First-principles data

## adsorbed cyclo-CH2CH2CH2CH2CH2CH2CH2CH2 on the (211) surface of rhodium
detailed balance with unit sticking on r2SCAN+rVV10//rev-vdW-DF2 results
remark: the same calculation in rev-vdW-DF2 missed its lab check on binding energies; the slab's lower magnetic state isn't used
log10 of the desorption rate constant in s⁻¹ (200 °C): 3.1
log10 of the desorption rate constant in s⁻¹ (300 °C): 5.4
log10 of the desorption rate constant in s⁻¹ (400 °C): 7.0

## NH3 adsorbed on Mo(110)
detailed balance with unit sticking on r2SCAN+rVV10//rev-vdW-DF2 results
remark: the same calculation in rev-vdW-DF2 missed its lab check on binding energies
log10 of the desorption rate constant in s⁻¹ (200 °C): 3.3
log10 of the desorption rate constant in s⁻¹ (300 °C): 5.4
log10 of the desorption rate constant in s⁻¹ (400 °C): 6.8

## adsorbed cyclo-CH2CH2CH2CHCH on the (10-15) surface of ruthenium
detailed balance with unit sticking on RPBE//rev-vdW-DF2 results
remark: the same calculation in rev-vdW-DF2 missed its lab check on binding energies
log10 of the desorption rate constant in s⁻¹ (200 °C): 9.0
log10 of the desorption rate constant in s⁻¹ (300 °C): 10.5
log10 of the desorption rate constant in s⁻¹ (400 °C): 11.5

## MoCl5 adsorbate on a Mo/Si-terminated (110) slab of tetragonal MoSi2
detailed balance with unit sticking on RPBE//rev-vdW-DF2 results
remark: the same calculation in rev-vdW-DF2 missed its lab check on binding energies
log10 of the desorption rate constant in s⁻¹ (200 °C): -21.1
log10 of the desorption rate constant in s⁻¹ (300 °C): -14.3
log10 of the desorption rate constant in s⁻¹ (400 °C): -9.4

## SiHF3 adsorbed on Si/Ti-terminated C54-TiSi2(131) (axes a < b < c)
detailed balance with unit sticking on r2SCAN+rVV10//rev-vdW-DF2 results
remark: the same calculation in rev-vdW-DF2 missed its lab check on binding energies; some starts fell apart, so it may be short-lived
log10 of the desorption rate constant in s⁻¹ (200 °C): 2.5
log10 of the desorption rate constant in s⁻¹ (300 °C): 4.9
log10 of the desorption rate constant in s⁻¹ (400 °C): 6.5